Calculated properties

Calculations on VIr₃ (Pm-3m, no. 221) (+3% strain applied along the [001] axis) with WC yield a lowest optical phonon at the zone centre (negative if imaginary) of 97.49 cm⁻¹.
Calculations on MgCu2GeTe4 (I-42m) with optPBE-vdW yield a volume of 29.7 Å³ per atom.
With DFT (PBEsol), we obtain for ScAlN2 (Pmmn) (+1.5% uniaxial strain along [100]) a volume of 9.9 Å³ per atom.
Calculations on PbSiO4 (Cmmm) (on the lattice of SnSiO4) with mBJ yield a calculated smallest direct gap of 2.452 eV.
Calculations on LaSbO₄ (C2/c, no. 15) with DFT (PBEsol) (remark: without LO-TO splitting) yield a top optical phonon of 691 cm⁻¹.
With DFT (PBEsol), we obtain for Ga₃AlP₂As₂ (P3m1, no. 156) (+2.4% strain along [1-100], no Poisson relaxation) an energy relative to the unstrained cell of 5.395 meV/atom and a uniaxial stress, positive in tension of 3.310 GPa.
With r2SCAN+rVV10, we obtain for Ta3WCo2 (Fmm2) (+0.75% biaxial strain in the (001) plane) a density of states within about 0.2 eV of the Fermi level of 0.795 states/eV per atom, an energy relative to the unstrained cell of 1.663 meV/atom and a mean in-plane stress, positive in tension of 2.570 GPa.
With DFT (PBEsol), we obtain for AgCu₂Ti (I-4m2, no. 119) an energy of formation of 0.04 eV per atom.
Calculations on YAgAs (P-6m2, no. 187) with PET-OMat-S (machine-learned potential) yield a shear modulus (Hill average) of 27.42 GPa, a Young's modulus (Hill average) of 73.65 GPa, an elastic constant C11 of 128.7 GPa, an elastic constant C12 of 95.60 GPa, an elastic constant C13 of 44.21 GPa and an elastic constant C33 of 102.3 GPa.
With DFT (r2SCAN), we obtain for ZrNiSi (I4/mmm, no. 139) a resistivity at 300 K of 21.7 μΩ cm.
With MACE-MPA-0 (machine-learned potential), we obtain for SrCaTi2SnO8 (Cm) (remark: doubtful: the cell and its end members may not have kept one structure) an energy of mixing from Ca2Ti2SnO8 and Sr2Ti2SnO8 in the C2/m structure of 3.655 meV/atom.
With rVV10, we obtain for ZrV₂S₄Se₂ (P-3m1, no. 164) (-2.25% (0001) biaxial strain, out-of-plane dimension fixed) (remark: without LO-TO splitting) a top optical phonon of 376 cm⁻¹.
With DFT (PBEsol), we obtain for GaAl₂PAs₂ (I-4m2, no. 119) (+2% strain along [001], no Poisson relaxation) an energy relative to the unstrained cell of 2.964 meV/atom and a uniaxial stress, positive in tension of 2.223 GPa.
Calculations on Y₄ZrScZn₆ (C2/m, no. 12) with SevenNet-l3i5 (machine-learned potential) yield a bulk modulus of 66 GPa.
With hybrid DFT (HSE06), we obtain for TaTi₂Ru₃ (P4/mmm, no. 123) (remark: without LO-TO splitting) a top optical phonon of 338 cm⁻¹.
Calculations on Cu2CdSiSTe2Se (Cm) (+3.6% shear strain between [100] and [010]) with PET-OMAD-S (machine-learned potential) (remark: without LO-TO splitting) yield a top optical phonon of 428 cm⁻¹.